At the r2SCAN (our DFT code, on a learned potential's structure) level, Mo Σ3(112) with substitutional O at both the expanded and compressed GB sites shows a specific resistance of 1.390 fΩ m².

At the LDA (SIESTA, on a learned potential's structure, single-ζ) level, the Cu Σ9(221) GB with S substituted at the compressed site shows a specific resistance of 0.6665 fΩ m².

At the LDA (SIESTA, unrelaxed, minimal basis) level, a (20-21) grain boundary in ruthenium doped interstitially with oxygen at position 3 shows a specific resistance of 0.3509 fΩ m².

At the r2SCAN (our DFT code, on a learned potential's structure) level, a Σ13(510) W grain boundary with Si at interstitial site 1 and a vacancy at the spacious site shows a specific resistance of 1.514 fΩ m².